[transition-state theory on r2SCAN+rVV10] a single Mo adatom at an A step (with a square microfacet) of Al(111) (remark: this method missed its lab check on barriers; the adatom is metastable, as it's lower once it enters or rearranges the surface; only a scale, as the barrier is under 3 kT): hop frequency per pathway on the terrace at 250 °C = 2.2e+11 s⁻¹, hop frequency per pathway on the terrace at 400 °C = 4.1e+11 s⁻¹